r²SCAN+rVV10 run on CsSn2Br5 (I4/mcm), (102) surface finished: ionization potential = 6.17 eV